Calculated properties

1. gaseous SMe, name: methanethiyl radical: binary-encounter-Bethe (BEB) theory on Hartree-Fock orbitals with an ωB97M-V threshold peak total electron-impact ionization cross section 6.60 Å²